First-principles data

Task: estimate the DFT (PBEsol) result for Sn2 adsorbed on single-layer 1T-SnS2 (lowest form found, unreacted with the surface) (remark: the same calculation in r2SCAN+rVV10 missed its lab check; the program warned about an electronic state).
Answer: binding energy per atom against free atoms (positive if bound) 2.84 eV

Q: What does HSE06+D3(BJ)//r2SCAN+rVV10 give for a 2-atom Re cluster on a free monolayer of MoS2, with one top S in 16 missing (lowest form found, unreacted with the surface) (remark: the same calculation in r2SCAN+rVV10 missed its lab check; rests on an intact structure that is metastable against reacting with the surface; the flat form isn't level)?
A: The binding energy per atom against free atoms (positive if bound) is 4.37 eV.

Q: What does HSE06+D3(BJ)//r2SCAN+rVV10 give for a cluster of 2 Sb atoms on α-cristobalite SiO2(101) terminated by 2.4 OSi(CH3)3 and 2.4 OH groups per square nanometer (lowest form found, unreacted with the surface) (remark: the same calculation in r2SCAN+rVV10 missed its lab check; may include a change of the surface itself; an atom lies within the surface)?
A: The binding energy per atom against free atoms (positive if bound) is 1.67 eV.

Q: What does rev-vdW-DF2 give for Sn_3 cluster on monolayer MoTe2 (lowest form found, unreacted with the surface) (remark: the same calculation in r2SCAN+rVV10 missed its lab check; the program warned about an electronic state)?
A: The binding energy per atom against free atoms (positive if bound) is 2.36 eV.

Task: estimate the HSE06+D3(BJ)//r2SCAN+rVV10 result for a 4-atom Co cluster on bare rutile TiO2(110) (lowest form found, unreacted with the surface) (remark: the same calculation in r2SCAN+rVV10 missed its lab check; another search's cluster is lower in this method; the program warned about an electronic state; depends on the slab's thickness).
Answer: binding energy per atom against free atoms (positive if bound) 2.33 eV

Task: estimate the DFT (PBEsol) result for Sn4 adsorbed on single-layer 1T-HfS2 (lowest form found, unreacted with the surface) (remark: the same calculation in r2SCAN+rVV10 missed its lab check; the program warned about an electronic state).
Answer: binding energy per atom against free atoms (positive if bound) 2.91 eV